ωB97M-V//ωB97X-D3(BJ) predicts that the gas-phase ligand exchange BF3 + BCl3 → BClF2 + BCl2F has a Eckart tunneling factor at the highest transition state (100 °C) of 1, a Eckart tunneling factor at the highest transition state (200 °C) of 1, a Eckart tunneling factor at the highest transition state (300 °C) of 1 and a Eckart tunneling factor at the highest transition state (400 °C) of 1.
PBEsol ΔSCF on r2SCAN+rVV10 geometries gives a C atom (bonded to 3 H and Al; one of 3 alike) of intact adsorbed AlMe3 on α-quartz SiO₂(0001) with a geminal silanol density of 9.7 nm⁻² (θ = 0.70 nm⁻²) (remark: its lab check passed, but had no case like this) a core-level C 1s binding energy (from the vacuum level of the adsorbate-free surface, calibrated to one measured line) of 288.35 eV.
scalar-relativistic ωB97M-V gives a two-atom system of uncharged Rb and Xe in free space (lowest state found, impact parameter b = 0, vs. Ecm) (remark: not checked against measurements) a distance of closest approach (at 1 eV) of 2.826 Å, a distance of closest approach (at 3 eV) of 2.473 Å, a distance of closest approach (at 10 eV) of 2.071 Å, a distance of closest approach (at 30 eV) of 1.692 Å, a distance of closest approach (at 100 eV) of 1.289 Å and a distance of closest approach (at 300 eV) of 0.971 Å.
r2SCAN+rVV10 predicts that the reaction HF(g) → F(surface) + 1/2 H2(g) on molybdenum (110) surface, bare before adsorption, with 21.5 × 10¹⁴ F atoms/cm² adsorbed (lateral cell area of 0.84 nm²) (remark: this method missed its lab check; a rebuilt layer, which a real surface needn't reach) has a mean reaction energy (from zero up to this coverage) of -1.04 eV.
LAK on r2SCAN geometries predicts that the 24 In atoms in amorphous InGaZnO₄ (quenched, defect-free, sample ID 3) (remark: such values missed their lab check, which had only other elements; a learned potential made the glass) has a mean size of the quadrupole coupling C_Q of ¹¹⁵In (over all) of 200 MHz, a mean size of the quadrupole coupling C_Q of ¹¹⁵In (over the 12 bonded to 5 O) of 194 MHz and a mean size of the quadrupole coupling C_Q of ¹¹⁵In (over the 12 bonded to 6 O) of 205 MHz.
RPBE gives a Σ3 asymmetric tilt grain boundary joining (441) and (225) planes about a [11̄0] tilt axis in CsCl-type IrAl (remark: not checked against measurements) a work of separation of 2.77 J/m².
transition-state theory on rev-vdW-DF2//r2SCAN+rVV10 predicts that MoCl5 adsorbed on a full inhibitor layer of pyrrole (bound by pyrrole → C4H4N* + ½ H2; 4.7 per nm²) on bare W(110) surface (lateral cell area: 1.48 nm²) (remark: not checked against measurements; each molecule is taken to wait as the bound ion; the adsorbed precursor is ionized, so this holds only at about one per cell; with estimated vibrations) has a Arrhenius activation energy of molecular desorption (400 °C) of 1.76 eV, a log10 of the rate constant of molecular desorption in s⁻¹ (250 °C) of -0.2, a log10 of the rate constant of molecular desorption in s⁻¹ (400 °C) of 3.6 and a log10 of the rate constant of molecular desorption in s⁻¹ (550 °C) of 6.0.
DFT-PBEsol predicts that silicon-doped HfO₂, monoclinic P21/c polymorph, 9.38% cation-site doping (fully relaxed Hf₂₉Si₃O₆₄ supercell, one special quasi-random structure) (remark: not checked against measurements; the monoclinic phase is strongly distorted) has a shortest edge of the pseudocubic cell of 5.056 Å, a middle edge of the pseudocubic cell of 5.084 Å and a longest edge of the pseudocubic cell of 5.322 Å.
r2SCAN+rVV10//rev-vdW-DF2 gives the reaction CH3NH* → CH3N* + H* on Hf/N-terminated HfN(100) (remark: not checked against measurements; the program warned about an electronic state) a reaction energy (each species adsorbed separately) of 0.25 eV.
PBEsol + Landauer transport gives N at the symmetric tilt GB in hcp Ru with boundary plane (112̄2) and tilt axis [11̄00] (interstitial dopant, areal concentration 1.06×10¹⁸ m⁻²) (remark: the same calculation in r2SCAN missed its lab check on pure metals' clean boundaries; may not be converged) a specific resistance added to the clean boundary's of 0.049 fΩ m², a specific resistance of 0.442 fΩ m², a mean electron reflection probability of 42.5 % and a Landauer conductance per area of 0.9610 ×10¹⁵ S/m².
detailed balance with unit sticking on rev-vdW-DF2 predicts that the MoCl₃–MoSi₂(110) adsorption system (tetragonal substrate, molybdenum/silicon surface termination) (remark: this method missed its lab check on binding energies) has a log10 of the desorption rate constant in s⁻¹ (200 °C) of -32.1, a log10 of the desorption rate constant in s⁻¹ (300 °C) of -23.4 and a log10 of the desorption rate constant in s⁻¹ (400 °C) of -17.3.
optB88-vdW//PBE0-D3(BJ) gives the gas-phase reaction Al(iPr-amd)(C2H5)2 → AlH(iPr-amd)(C2H5) + C2H4 (iPr-amd: N,N'-diisopropylacetamidinate) (remark: the same calculation in ωB97M-V missed its lab check) a reaction enthalpy at 298 K of 114.2 kJ/mol.
optB88-vdW//r2SCAN+rVV10 predicts that RuO4 adsorbed on a full inhibitor layer of butylamine (bound by BuNH2 → C4H10N* + ½ H2; 6.1 per nm²) on bare Cu(111) surface (lateral cell area: 1.48 nm²) (remark: not checked against measurements; it binds more strongly between the inhibitors; the adsorbed precursor is ionized, so this holds only at about one per cell) has a molecular adsorption energy (negative if bound) of -0.85 eV.
HSE06-D3//r2SCAN+rVV10 predicts that SiH4 adsorbed on hydroxylated anatase TiO2(001), with 4.7 terminal OH per nm² (coverage 0.78 per nm², intact) (remark: not checked against measurements; the real surface's reconstruction is left out) has an adsorption energy (negative if bound) of -0.35 eV.
scalar-relativistic CCSD(T) gives a two-atom system of uncharged Ba and Ir in free space (lowest state found, E(AB) − E(A) − E(B)) (remark: not checked against measurements; lacks spin-orbit coupling, which matters here) an interaction energy (2 Å apart) of -1.749 eV and an interaction energy (2.2 Å apart) of -2.949 eV.
rev-vdW-DF2 predicts that CH₃C(C)CH on Rh(111) has a net Bader charge on the adsorbate of -0.43 e, a work function change on adsorption (one adsorbate per 1.01 nm²) of -0.65 eV and a highest harmonic wavenumber of the adsorbate of 3029 cm-1.
optB88-vdW//rev-vdW-DF2 gives atomic fluorine adsorbed on TiN(100) exposing both N and Ti atoms (remark: the same calculation in rev-vdW-DF2 missed its lab check on binding energies) a harmonic free energy of adsorption at 10 Pa (200 °C) of -4.54 eV, a harmonic free energy of adsorption at 10 Pa (300 °C) of -4.33 eV and a harmonic free energy of adsorption at 10 Pa (400 °C) of -4.12 eV.
DFT-r2SCAN predicts that tetragonal (P42/nmc) ZrO2 with Al on 6.25% of the cation sites and W on 3.12% of the cation sites (stress-free, one quasi-random Zr29Al2WO64 cell) (remark: not checked against measurements; the tetragonal cell is distorted, and is tetragonal only on average) has a shortest edge of the pseudocubic cell of 5.075 Å, a middle edge of the pseudocubic cell of 5.081 Å and a longest edge of the pseudocubic cell of 5.271 Å.
r2SCAN on r2SCAN+rVV10 geometries gives an F atom (in F5Mo; bonded to Mo, and to Hf of the surface; one of 3 alike) of the adsorbed product of the step O-H* + MoF6 → O-MoF5* + HF on hydroxylated monoclinic HfO₂(1̄11) surface (2.3 terminal OH/nm², 2.3 bridging OH/nm²) (θ = 0.76 nm⁻²) (remark: the product may have lower forms) a Bader charge of F (ground state) of -0.74 e, a Bader charge of F (with the core hole, counting its charge) of -0.01 e, an adsorbate's gain of Bader electrons with the core hole (which overstates the charge transfer) of 0.31 and a range of the initial-state F 1s shifts over the like atoms (highest less lowest) of 0.24 eV.
r2SCAN+SOC + Boltzmann transport with a constant relaxation time gives ordered Mg₀.₅Cd₀.₅Ag in Fm3̄m (structure optimized with r2SCAN) (remark: the same calculation in r2SCAN missed its lab check on Hall coefficients for a constant mean free path) an ordinary weak-field Hall coefficient at 295 K (negative if electron-like) of 0.191 ×10⁻¹⁰ m³/C.
PBE0-D3(BJ)//ωB97X-D3(BJ) predicts that GaH₂(OH)(g) dissociating to GaH₂(g) and OH(g) (remark: not checked against measurements) has a bond dissociation energy at 0 K of 4.44 eV.
rev-vdW-DF2 gives solid Ti(C8H16O2S)2 (C8H16O2S has SMILES CC(C)([O-])CSCC(C)(C)[O-]) (2 formula units per primitive cell of the C2/c molecular crystal) a density of 1.314 g/cm³ and a lattice constant along the unique axis of 12.008 Å.
DFT-r2SCAN predicts that diffusion of the Ti_Ga-V_Ga complex in zinc-blende gallium monophosphide (path: the lowest for long-range travel, charge -2) (remark: not checked against measurements) has a lowest principal value of the saddle's elastic dipole less the ground state's orientation average (positive if it expands the crystal) of -4.1 eV, a middle principal value of the saddle's elastic dipole less the ground state's orientation average (positive if it expands the crystal) of -0.5 eV and a highest principal value of the saddle's elastic dipole less the ground state's orientation average (positive if it expands the crystal) of 5.3 eV.
optB88-vdW//PBE0-D3(BJ) predicts that the gas-phase reaction Al(CH3CH2CH2CH2)(CH3)2 → Al(CH3CH2CH2CH2)(CH3) + CH3 (remark: not checked against measurements) has a reaction enthalpy at 298 K of 326.7 kJ/mol.
ωB97M-V/SMD//B3LYP-D4 with no outer waters gives [Ni(C₂H₄NO₂)(H₂O)₄]+ (solvent: water) (octahedral, triplet, ligand bound by 1 O on N and 1 carbonyl O, protonated at amide N; ligand, in any protonation state: acetohydroxamate) (remark: a structure keeps a stray imaginary mode) a Wiberg bond order from Ni to the ligand's O on N of 0.23, a Wiberg bond order from Ni to the ligand's carbonyl O of 0.20 and a Wiberg bond order from Ni to water of 0.15.
LAK on r2SCAN geometries predicts that an In atom (bonded to 4 O; 3.71 Å from the defect) at interstitial H (charge -1; as H on metal; nearest metals In at 1.8 Å, In at 2.0 Å, In at 3.1 Å, In at 3.4 Å and In at 3.4 Å) in amorphous In₂O₃ (remark: such values missed their lab check, which had only other elements; a learned potential made the glass; usually not the lowest form at this charge; includes a lasting rearrangement of the glass) has a quadrupole coupling C_Q of ¹¹⁵In of 124 MHz.
ωB97M(2)//PBE0-D3(BJ) gives the gas-phase reaction Zr(OMe)3(OiPr) → Zr(OMe)2(OiPr) + OMe (remark: not checked against measurements) a bond dissociation enthalpy at 298 K of 467.8 kJ/mol.
RPBE ΔSCF on r2SCAN+rVV10 geometries predicts that a surface Ru atom (bonded to 6 Al and 4 Ru, and to 3 C and Ru of the adsorbate; 0.4 Å above the adsorbate-free surface's top heavy atom) beside reacted (benzene)(1,3-cyclohexadiene)ruthenium (split into C12H13Ru (on Al and Ru) and H (on Ru)) on clean (110) surface of RuAl (θ = 1.00 nm⁻²) (remark: its lab check passed, but had no case like this; other products may be lower) has a core-level Ru 3d5/2 binding-energy shift (relative to the substrate's own line) of 0.65 eV.
DFT-PBEsol gives the band of the N-C stretch of CH2 bonded to C and N (mixed with the N-C stretch of CH3 bonded to N; skeletal bend at Si bonded to N and three Si; one mode per cell) at the reacting site after the step Si-H* + Hf(NEtMe)4 → Si-NEtMe* + HfH(NEtMe)3 on 2×1-reconstructed (100) face of silicon with one hydrogen atom chemisorbed on every dimer atom (lateral cell size 1.2 nm²) (remark: the product may have lower forms) a mean length of the stretching bonds of 1.455 Å.
ωB97M-V//ωB97X-D3(BJ) predicts that the electron-induced loss of a singly charged fluorine cation from gas-phase CuF(NH₂) leaving neutral Cu(NH₂) and 2 free electrons (remark: not checked against measurements; the double hybrid and the other functionals disagree) has a thermochemical threshold energy at 0 K of 21.65 eV.
DFT-HSE06 predicts that an O vacancy near the HfO₂-on-Si(001) interface after H addition to the defect (0.3 Å into the amorphous HfO2 from interface 1, the upper (001) face of Si against HfO2) (remark: one site in one model; one charge is only metastable; the passivant doesn't stay bonded at the defect; its depth differs with its charge; this method missed its lab check) has a transition level above valence band of Si (+1/0) of 1.76 eV and a transition level above valence band of Si (+1/-1) of 1.19 eV.
transition-state theory on r2SCAN-D4//PBE0-D3(BJ) predicts that the gas-phase reaction RuCp(allyl)(CO) + NH3 → Ru(allyl)(NH2)(CO) + CpH (remark: not checked against measurements; the saddle lies below the separated products; the barrier from the reactants' complex may be much higher) has a log10 of the rate per molecule in s⁻¹ under 100 Pa of the co-reactant (200 °C) of -13.6, a log10 of the rate per molecule in s⁻¹ under 100 Pa of the co-reactant (300 °C) of -10.8 and a log10 of the rate per molecule in s⁻¹ under 100 Pa of the co-reactant (400 °C) of -8.8.